{"compound": "Li2NbH6", "space_group": "P-62m", "method": "r2SCAN", "first-stage gravimetric H2 release capacity [%]": 1.79}